Computed values

Q: What does PBEsol give for a HfIn2Cl2Br4(110) slab (C2/m) (d_slab = 11.7 Å)?
A: The conduction band minimum below the vacuum level is 3.75 eV.

Q: What does HSE06 give for the (110) surface of Tl2S2Te (Cmc21) (11.9 Å film)?
A: The conduction band minimum below the vacuum level is 3.07 eV.

Q: What does PBEsol give for a Cd3Mg2STe4(100) slab (Imm2) (d_slab = 6.7 Å)?
A: The conduction band minimum below the vacuum level is 3.61 eV.

Q: What does HSE06 give for the (11-20) surface of lanthanum cobalt nickel oxide La2CoNiO6 (R-3) (d_slab = 10.9 Å)?
A: The conduction band minimum below the vacuum level is 5.42 eV.

Q: What does HISS give for a sheet of Pd2SeS3 (Pc) (2 layers)?
A: The conduction band minimum below the vacuum level is 4.29 eV.

Q: What does r2SCAN+D4 give for a ZnRaPF(100) slab (P4/nmm) (d_slab = 8.3 Å)?
A: The conduction band minimum below the vacuum level is 2.26 eV.

Q: What does TASK give for the (10-10) surface of magnesium cadmium selenide MgCd2Se3 (P-3m1) (d_slab = 10.3 Å)?
A: The conduction band minimum below the vacuum level is 3.65 eV.

Q: What does SCAN give for a KCO2H(100) slab (Cmcm) (d_slab = 5.8 Å)?
A: The conduction band minimum below the vacuum level is 2.00 eV.

Task: estimate the HLE16 result for a Ga3In2As3Sb2(100) slab (Imm2) (d_slab = 4.2 Å).
Answer: conduction band minimum below the vacuum level 4.46 eV

Q: What does BEEF-vdW give for a LaCaAsSe(11-20) slab (R3m) (d_slab = 12.8 Å)?
A: The conduction band minimum below the vacuum level is 3.28 eV.

Q: What does PBEsol give for the (010) surface of SrZrSe3 (Pnma) (7.9 Å film)?
A: The conduction band minimum below the vacuum level is 4.14 eV.

Task: estimate the HSE12 result for the (11-20) surface of strontium zinc bismuth hydride SrZnBiH (P3m1) (d_slab = 13.5 Å).
Answer: conduction band minimum below the vacuum level 2.67 eV